Simulation summary

crystal  system  theory  remark  result
elementary step Si2H6* → SiH3SiH2* + H* on the Si termination of NbSi2(10-12) at 16.3 nm⁻² F precoverage  supercell area of 1.53 nm²  harmonic transition-state theory on rev-vdW-DF2  this method missed its lab check on clean surfaces' barriers; the surface itself rearranges; it may split as it lands; the layer has a lower arrangement that the search missed; the layer rearranges into a higher form than its reference, and a lower one may exist; may include a further rebuilding of the surface  log10(kf/s⁻¹) at 200 °C -4.5; log10(kf/s⁻¹) at 300 °C -1.7; log10(kf/s⁻¹) at 400 °C 0.3
single Ir atom adsorbed on the pristine β-Mo2N(001) surface  -  rev-vdW-DF2  the adatom is metastable, as it's lower once it enters or rearranges the surface  nearest Mo neighbor distance at the minimum-energy binding site 2.61 angstrom; perpendicular height over the clean surface's highest atom, in the most favorable site 1.39 angstrom; Bader charge in the ground-state adsorption site -0.74 e; unsigned Hirshfeld spin moment of the adatom in its ground-state adsorption site 0.00 μ_B